With PBEsol on r2SCAN+rVV10 geometries, we obtain for a 180° domain wall of (010) orientation in Hf0.500Zr0.500O2 in its polar orthorhombic Pca2_1 structure (with the tetragonal pattern reversed and the polar layers in register, which is locally Pbca, one random arrangement of 168 sites) (remark: not checked against measurements) a wall energy of -24 mJ/m².